Computed values

## tetragonal NaRbF<sub>2</sub>(1 1 0) surface (space group P4/mmm, tetragonal), 7.9 Å film
r2SCAN results
calculated band gap: 5.22 eV

## zinc blende SiGe
r2SCAN results
calculated band gap: 0.77 eV
measured: Si0.5Ge0.5 (alloy, amorphous): optical gap 1.43 eV (film, hydrogenated a-Si,Ge:H, about 50 at.% Ge, magnetron sputtered, Tauc plot)

## wurtzite copper(I) chloride(11-20) surface, 3.7 Å film
PBEsol results
calculated band gap: 1.66 eV
measured: bulk CuCl (zincblende, F-43m): band gap 3.4 eV

## InGaScAlO6 (space group Cm)
PBE results
calculated band gap: 2.54 eV

## zinc blende indium phosphide(1 1 0) surface, 10.5 Å film
PBE0@PBE results
calculated band gap: 2.28 eV
measured: InP (F-43m): band gap 1.3 eV (p-type)

## orthorhombic Sb<sub>4</sub>Se<sub>3</sub>Te<sub>3</sub> (space group Pmn2<sub>1</sub>, orthorhombic)
HSE06@PBE results
remark: doubtful: the k-points may have missed a band edge, or a crossing of bands
calculated band gap: 0.63 eV
measured: Sb2Se1.5Te1.5 (alloy): optical gap 0.09 eV (optical properties)

## tetragonal TeMoO<sub>6</sub> (space group P4mm, tetragonal)
HSE06@PBE results
calculated band gap: 1.71 eV

## monoclinic Al<sub>2</sub>Sc<sub>3</sub>YN<sub>6</sub> (space group C2, monoclinic)
HSE06 results
calculated band gap: 1.63 eV